Computed values

| crystal | system | functional | remark | ΔE_seg of the lowest-energy segregation site vs. the most stable bulk Rh site (negative = favourable) [eV] |
|---|---|---|---|---|
| nickel-containing Σ = 3 (112)[1-10] symmetrical tilt boundary in face-centred cubic Rh | with 1.41 solute atoms per square nanometre | DFT-PBEsol | the same calculation in r2SCAN missed its lab check | -0.18 |